Calculated properties

Q: What does DD-RSH-CAM give for substitutional rhodium on the calcium site (Rh_Ca) in cubic calcium fluoride?
A: The shortest Rh–F separation, defect charge +3 is 1.94 Å, the off-center distance of the Rh dopant, charge state +3 is 0.00 Å, the shortest Rh–F separation, defect charge +2 is 1.89 Å, the off-center distance of the Rh dopant, charge state +2 is 0.01 Å, the shortest Rh–F separation, defect charge +1 is 1.97 Å and the off-center distance of the Rh dopant, charge state +1 is 0.00 Å.